DFT results

| Formula | Space group | Case | Method | Ionization potential [eV] |
|---|---|---|---|---|
| monoclinic Pa2O5 | C2/c | (111) face | GGA-PBE | 6.44 |
| orthorhombic SrB4O7 | Pmn21 | (010) face | r²SCAN | 6.32 |
| pyrite-type NiSe2 | Pa-3 | (100) face | r²SCAN+rVV10 | 4.93 |
| tetragonal PbSnTe2 | P4/mmm | (110) face | r²SCAN+rVV10 | 4.16 |